Simulation summary

crystal  space group  system  functional  remark  result
rhombohedral ordered PbZr0.5Ti0.5O3  R3m  point defect P_i, Δμi = 0 for all elements, relative to the elemental phases  HSE  a lower state may be missing; an unsure finite-size correction; not checked against measurements  defect formation enthalpy with the Fermi energy at midgap 0.60 eV
wurtzite cadmium selenide  -  point defect Be_Cd, Δμi = 0 for all elements, relative to the elemental phases  HSE  not checked against measurements  defect formation enthalpy with the Fermi energy at midgap -0.04 eV; most stable charge state with the Fermi level at midgap 0.00 e; formation energy (charge 0, Fermi level at VBM) -0.04 eV
cubic gallium(III) phosphide  -  point defect Sr_Ga, Δμi = 0 for all elements, relative to the elemental phases  HSE  not checked against measurements  defect formation enthalpy with the Fermi energy at midgap 1.74 eV; most stable charge state with the Fermi level at midgap -1 e; formation energy (charge 0, Fermi level at VBM) 2.17 eV; formation energy (charge -1, Fermi level at VBM) 2.87 eV
B20 ruthenium monosilicide  -  point defect Li_i, Δμi = 0 for all elements, relative to the elemental phases  rev-vdW-DF2 with HSE06 band edges  an unsure finite-size correction; a lower state may be missing; not checked against measurements  defect formation enthalpy with the Fermi energy at midgap 2.63 eV; most stable charge state with the Fermi level at midgap 1 e
magnesium aluminum oxide spinel  -  point defect Y_Mg, Δμi = 0 for all elements, relative to the elemental phases  HSE  a lower state may be missing; a hybrid suits this metal reservoir poorly; not checked against measurements  defect formation enthalpy with the Fermi energy at midgap -0.60 eV; most stable charge state with the Fermi level at midgap 1 e; formation energy (charge +1, Fermi level at VBM) -4.19 eV
cubic ordered AlSb0.125As0.875  F-43m  point defect Se_As, ordered alloy, 24g, 4 Al first neighbours averaging 2.47 Å, elemental-reservoir limit with zero chemical potential offsets  r2SCAN with HSE06 band edges  not checked against measurements  defect formation enthalpy with the Fermi energy at midgap -0.37 eV; most stable charge state with the Fermi level at midgap 1 e
Mg3CdTe4  P-43m  interstitial Ar, an ordered alloy, with the pure elements as reservoirs  r2SCAN+rVV10 with HSE06 band edges  a lower state may be missing; not checked against measurements  defect formation enthalpy with the Fermi energy at midgap 1.68 eV; most stable charge state with the Fermi level at midgap 0.00 e
Ga3AlP4  P-43m  Sn on Al's site, an ordered alloy, with the pure elements as reservoirs  HSE  not checked against measurements  defect formation enthalpy with the Fermi energy at midgap 1.69 eV; most stable charge state with the Fermi level at midgap 1 e; formation energy (charge +1, Fermi level at VBM) 0.55 eV
Al4Sb3As  P-43m  I on Sb's site, an ordered alloy, with the pure elements as reservoirs  r2SCAN+rVV10 with HSE06 band edges  not checked against measurements  defect formation enthalpy with the Fermi energy at midgap 1.23 eV; most stable charge state with the Fermi level at midgap 2 e
cubic ordered In0.25Al0.75As  P-43m  point defect Ru_i, ordered compound, μi set to the pure elements  rev-vdW-DF2 with HSE06 band edges  a lower state may be missing; not checked against measurements  defect formation enthalpy with the Fermi energy at midgap 2.73 eV; most stable charge state with the Fermi level at midgap 0.00 e
2H-MoTe2  P63/mmc  B on Mo's site, with the pure elements as reservoirs  rev-vdW-DF2 with HSE06 band edges  not checked against measurements  defect formation enthalpy with the Fermi energy at midgap 3.91 eV; most stable charge state with the Fermi level at midgap -1 e
HfSiO4  I41/amd  interstitial N, with the pure elements as reservoirs  r2SCAN with HSE06 band edges  a lower state may be missing; not checked against measurements  defect formation enthalpy with the Fermi energy at midgap 5.01 eV; most stable charge state with the Fermi level at midgap -1 e